Simulation summary

formula	symmetry	case	functional	remark	result	measured
Au1 Ca2 N1	Cmcm	Bi-for-Au substitution (BiAu), x_Bi = 25%	r2SCAN	-	per-atom volume change ΔV/V0 3.918 %	-
Al4 As1 In1 Sb4	Imm2	-	r2SCAN	-	theoretical band gap 1.3 eV	-
Bi1 Br1 Se1	P3m1	nanosheet, 2 monolayers	sX-LDA	-	theoretical band gap 1.6 eV	bulk Bi1 Br1 Se1 (Pnma): optical gap 1.54 eV (light polarised E perpendicular to c)
Ca1 Ge1 Zn1	P-6m2	neutral vacant Ca site (VCa) (site 1 of 2), 36-atom simulation cell, with respect to the elemental phases	LDA	doubtful: it includes the strain energy of another functional's geometry	energy of formation 3.6 eV	-
Al1 As2 Ca2 Ga1 O2	Cm	-	r2SCAN+D3(BJ)	-	directionally averaged hole effective mass (harmonic mean) 0.286 mₑ	-
Ta3Nb2Au	P4/mmm	neutral Nb-on-Ta antisite (next to 4 Au, 4 Nb and 6 Ta), 24-atom cell, from the pure elements	MACE-MPA-0 (machine-learned potential)	-	energy of formation -0.1 eV	-
NaAgGaAlO4	I-4	-	r2SCAN	-	volume 13 Å^3/atom	-
Co1 Ni3 Pt3(010)	Imm2	t_film = 3.6 Å	PBEsol+DMFT	-	maximum PM-phase persistent d-shell moment 1.828 Bohr magnetons; maximum instantaneous local moment of a d shell 1.959 Bohr magnetons	-